Simulation summary

According to r2SCAN + SOC, holes in Sr2V2O7 (space group C2/m) has a Seebeck coefficient at 900 K (doping 1e+18 per cm³) of 832 μV/K, a Seebeck coefficient at 900 K (doping 1e+19 per cm³) of 633 μV/K, a Seebeck coefficient at 900 K (doping 1e+20 per cm³) of 435 μV/K and a Seebeck coefficient at 900 K (doping 1e+21 per cm³) of 242 μV/K.

According to r2SCAN + SOC, negative charge carriers (e⁻) in spinel magnesium scandium selenide (space group Fd-3m) has a Seebeck coefficient at 900 K (doping 1e+18 per cm³) of -626 μV/K, a Seebeck coefficient at 900 K (doping 1e+19 per cm³) of -430 μV/K, a Seebeck coefficient at 900 K (doping 1e+20 per cm³) of -253 μV/K and a Seebeck coefficient at 900 K (doping 1e+21 per cm³) of -124 μV/K.

According to r2SCAN + SOC, holes in Y4Te3Se2S2 (space group C2/m) has a Seebeck coefficient at 900 K (doping 1e+18 per cm³) of 752 μV/K, a Seebeck coefficient at 900 K (doping 1e+19 per cm³) of 558 μV/K, a Seebeck coefficient at 900 K (doping 1e+20 per cm³) of 360 μV/K and a Seebeck coefficient at 900 K (doping 1e+21 per cm³) of 159 μV/K.

At the HSE06 + SOC level, negative charge carriers (e⁻) in PtK<sub>2</sub>Te<sub>2</sub> (space group Immm) shows a Seebeck coefficient at 900 K (doping 1e+18 per cm³) of -676 μV/K, a Seebeck coefficient at 900 K (doping 1e+19 per cm³) of -480 μV/K, a Seebeck coefficient at 900 K (doping 1e+20 per cm³) of -282 μV/K and a Seebeck coefficient at 900 K (doping 1e+21 per cm³) of -93 μV/K.

At the r2SCAN + SOC level, holes in caesium metaphosphate (space group Pnma) (remark: The holes are so heavy that they may hop rather than move in bands, which the calculation assumes) shows a Seebeck coefficient at 900 K (doping 1e+18 per cm³) of 844 μV/K, a Seebeck coefficient at 900 K (doping 1e+19 per cm³) of 646 μV/K, a Seebeck coefficient at 900 K (doping 1e+20 per cm³) of 447 μV/K and a Seebeck coefficient at 900 K (doping 1e+21 per cm³) of 248 μV/K.

According to r2SCAN + SOC, holes in pectolite (NaCa<sub>2</sub>Si<sub>3</sub>O<sub>9</sub>H) (remark: The holes are so heavy that they may hop rather than move in bands, which the calculation assumes) has a Seebeck coefficient at 900 K (doping 1e+18 per cm³) of 863 μV/K, a Seebeck coefficient at 900 K (doping 1e+19 per cm³) of 665 μV/K, a Seebeck coefficient at 900 K (doping 1e+20 per cm³) of 467 μV/K and a Seebeck coefficient at 900 K (doping 1e+21 per cm³) of 268 μV/K.

According to r2SCAN + SOC, negative charge carriers (e⁻) in Li<sub>10</sub>B<sub>14</sub>O<sub>25</sub>Cl<sub>2</sub> (space group F23) has a Seebeck coefficient at 900 K (doping 1e+18 per cm³) of -666 μV/K, a Seebeck coefficient at 900 K (doping 1e+19 per cm³) of -467 μV/K, a Seebeck coefficient at 900 K (doping 1e+20 per cm³) of -269 μV/K and a Seebeck coefficient at 900 K (doping 1e+21 per cm³) of -62 μV/K.

At the HSE06 + SOC level, negative charge carriers (e⁻) in Ga<sub>3</sub>CuAs<sub>2</sub>Se<sub>2</sub> (space group P-4m2) shows a Seebeck coefficient at 900 K (doping 1e+18 per cm³) of -354 μV/K, a Seebeck coefficient at 900 K (doping 1e+19 per cm³) of -189 μV/K and a Seebeck coefficient at 900 K (doping 1e+20 per cm³) of -122 μV/K.